Simulation summary

Within r2SCAN meta-GGA, the Ta-Cr-Fe compound Ta4CrFe3 [P4/mmm] is found to have a J_s of 0.22 T and a spin polarization P at the Fermi energy of 63 %.
the Zr-Fe-Co compound Zr3Fe2Co [Cmmm] was studied in r2SCAN meta-GGA, where its J_s equals 0.22 T and its spin polarization P at the Fermi energy equals -3 %.
Ba3Rh2HfO9 (barium rhodium hafnium oxide) [P-3m1] was studied in r2SCAN meta-GGA, where its J_s equals 0.12 T and its spin polarization P at the Fermi energy equals -100 %.
Cs3WBr8 (cesium tungsten bromide) [Cmc21] was studied in r2SCAN+U+rVV10, where its J_s equals 0.026 T.
Within r2SCAN meta-GGA, C36 ScFe2 [P63/mmc] is found to have a J_s of 0.90 T and a spin polarization P at the Fermi energy of -39 %.
Within r2SCAN meta-GGA, CeGdAs (cerium gadolinium arsenide) [I4/mmm] is found to have a J_s of 1.08 T and a spin polarization P at the Fermi energy of -31 %.
the Cr-Ni-Rh-Ga compound CrNiRh4Ga2 [P4/mmm] was studied in r2SCAN meta-GGA, where its J_s equals 0.52 T and its spin polarization P at the Fermi energy equals 52 %.
the Sr-Ca-Ga compound Sr2Ca3Ga2 [C2/m] was studied in r2SCAN meta-GGA, where its J_s equals 0.001 T and its spin polarization P at the Fermi energy equals -22 %.